Simulation summary

Within PBE, a (001) slab of AuCu5 (~13 Å thick ({111} of the parent cubic lattice), outermost Cu replaced by Mg) is found to have a DOS within ~0.2 eV of EF of 0.357 states/eV per atom.

The (111) face of L12 PdNi3 (Pm-3m) (4.2-Å-thick slab) was studied in AM05, where its DOS within ~0.2 eV of EF equals 2.030 states/eV per atom, its spin polarization near the Fermi level equals -81.41 % and its highest spin moment of any atom equals 0.740 μ_B.

The (010) face of ScNb2VB4 (Amm2) (5.0-Å-thick slab) was studied in RPBE, where its DOS within ~0.2 eV of EF equals 0.809 states/eV per atom.

Within LDA, a nanosheet of NbBiCl (P3m1) (2-layer) (remark: doubtful: the differences between the cells may be largely numerical noise or rounding) is found to have a DOS within ~0.2 eV of EF of 0.569 states/eV per atom.

The (11-20) face of Ni4InSb (P-6m2) (6.3-Å-thick slab) was studied in vdW-DF-cx, where its DOS within ~0.2 eV of EF equals 0.841 states/eV per atom.

RuNbO4 (Cmmm) was studied in PBEsol, where its DOS within ~0.2 eV of EF equals 0.688 states/eV per atom.

Within revPBE, Ti3CN2 (P-3m1) is found to have a DOS within ~0.2 eV of EF of 0.376 states/eV per atom.

The (001) face of MoCrSi2 (P21) (14.1-Å-thick slab) was studied in PBEsol, where its DOS within ~0.2 eV of EF equals 0.817 states/eV per atom, its spin polarization near the Fermi level equals 22.91 % and its highest spin moment of any atom equals 1.397 μ_B.

The (110) face of MgAg (Pm-3m) (4.6-Å-thick slab) was studied in revPBE (remark: doubtful), where its DOS within ~0.2 eV of EF equals 0.465 states/eV per atom.

Co2AgCu (Cm) was studied in PBEsol, where its DOS within ~0.2 eV of EF equals 0.898 states/eV per atom, its mean Fermi velocity ⟨vF⟩ equals 2.891 10⁵ m/s, its spin polarization near the Fermi level equals -62.86 % and its highest spin moment of any atom equals 1.655 μ_B.

Within PBEsol, the (010) face of SnSi2CGe2 (Imm2) (5.8-Å-thick slab) is found to have a DOS within ~0.2 eV of EF of 0.348 states/eV per atom.

Within PBEsol, α-elemental tantalum is found to have a DOS within ~0.2 eV of EF of 1.308 states/eV per atom and a mean Fermi velocity ⟨vF⟩ of 6.118 10⁵ m/s.

ZrTiCS (R3m) was studied in RPBE, where its DOS within ~0.2 eV of EF equals 0.386 states/eV per atom and its mean Fermi velocity ⟨vF⟩ equals 2.976 10⁵ m/s.

Ni2GeSi (P21) was studied in PBEsol, where its DOS within ~0.2 eV of EF equals 0.360 states/eV per atom.

The (100) surface of HfTiGeSi3 (C2) (6.5 Å film) was studied in r2SCAN, where its DOS within ~0.2 eV of EF equals 0.501 states/eV per atom.

Within LDA, the (100) surface of LaCu2Sn2 (P4/nmm) (4.5 Å film) (remark: doubtful) is found to have a DOS within ~0.2 eV of EF of 0.363 states/eV per atom.

A (111) slab of Ag3Au (approximately 7 Å thick, with Cd on the outermost Ag sites) was studied in PBE+D3(BJ), where its DOS within ~0.2 eV of EF equals 0.322 states/eV per atom.

Within r²SCAN+rVV10, a (10-10) slab of chromium(II) telluride (CrTe) (≈10-Å-thick layer) is found to have a DOS within ~0.2 eV of EF of 0.330 states/eV per atom, a spin polarization near the Fermi level of 89.06 % and a highest spin moment of any atom of 3.934 μ_B.

Within PBE, V2CN (P4/mmm) is found to have a DOS within ~0.2 eV of EF of 0.673 states/eV per atom and a mean Fermi velocity ⟨vF⟩ of 4.431 10⁵ m/s.

Within r²SCAN+rVV10+SOC, the (010) face of TiNbB2 (Amm2) (8.2-Å-thick slab) is found to have a DOS within ~0.2 eV of EF of 0.656 states/eV per atom.

Within PBEsol, the (100) face of FeB-type hafnium monosilicide (10.2-Å-thick slab) is found to have a DOS within ~0.2 eV of EF of 0.541 states/eV per atom.

Within RPBE+D3, the (11-20) face of Li4Mg2AuGa (R3m) (9.2-Å-thick slab) (remark: doubtful) is found to have a DOS within ~0.2 eV of EF of 0.416 states/eV per atom.

Within LDA, a (100) slab of NaAlSi (approximately 8 Å thick, with Sn on the outermost Al sites) (remark: doubtful) is found to have a DOS within ~0.2 eV of EF of 0.159 states/eV per atom.

Within WC, the (0001) face of ScCd3 (P63/mmc) (7.2-Å-thick slab) (remark: doubtful) is found to have a DOS within ~0.2 eV of EF of 0.509 states/eV per atom.

Within r2SCAN, the (001) face of rutile vanadium(IV) oxide (P42/mnm) (5.6-Å-thick slab) is found to have a DOS within ~0.2 eV of EF of 0.384 states/eV per atom, a spin polarization near the Fermi level of 100 % and a highest spin moment of any atom of 1.144 μ_B.

ScVSi4 (F222) was studied in revPBE, where its DOS within ~0.2 eV of EF equals 0.435 states/eV per atom.

The (010) face of PdNiGe2 (Pmc21) (12.0-Å-thick slab) was studied in optB88-vdW, where its DOS within ~0.2 eV of EF equals 0.466 states/eV per atom.

The (110) face of RhCo4 (I4/m) (4.0-Å-thick slab) was studied in RPBE, where its DOS within ~0.2 eV of EF equals 1.256 states/eV per atom, its spin polarization near the Fermi level equals -63.18 % and its highest spin moment of any atom equals 2.060 μ_B.

Within LDA, the (100) surface of KZn2Ga2 (P4/nmm) (8.9 Å film) is found to have a DOS within ~0.2 eV of EF of 0.387 states/eV per atom.

A nanosheet of 1T-platinum(IV) selenide (P-3m1) (3-layer) was studied in PBEsol (remark: doubtful), where its DOS within ~0.2 eV of EF equals 0.185 states/eV per atom.

Within PBEsol, the (11-20) face of NaMoO2 (R-3m) (7.1-Å-thick slab) is found to have a DOS within ~0.2 eV of EF of 0.239 states/eV per atom.

Within PBEsol, the (110) face of Ta5As4 (I4/m) (6.9-Å-thick slab) is found to have a DOS within ~0.2 eV of EF of 0.469 states/eV per atom.